1. second transition state in the aqueous cleavage of the B-N bond of B(NH2)2-NHB(NH2)2 (a cluster model of boron nitride) by water (helped by H3PO4), 3 further explicit waters, etchant at 1 mol/L, associative path; at this point: H transfer: ωB97M-V/SMD//B3LYP-D4 B-N Wiberg bond order (bond to the leaving group) 0.84, intrinsic atomic orbital charge on the central B 0.77 e, intrinsic atomic orbital charge on the leaving N -0.82 e